Simulation summary

When Zn substituting for Al at the (101)[010] symmetric tilt grain boundary in θ-CuAl2 (solute coverage 1.08 atoms/nm²) is calculated with r²SCAN (remark: a lower structure of the clean boundary exists), the minimum Zn-Cu distance is 2.42 Å, the minimum Zn-Al distance is 2.61 Å, the QTAIM (Bader) atomic charge of the Zn solute is -0.36 e and the change in grain boundary normal expansion with respect to the clean boundary is -0.02 Å.